DFT results

* C2H4Ba2F2O6S2 [#14]: r2SCAN+rVV10 electron mass (along b) 0.80 m_e, electron mass (normal to the ab plane) 1.2 m_e, electron mass (along a) 1.4 m_e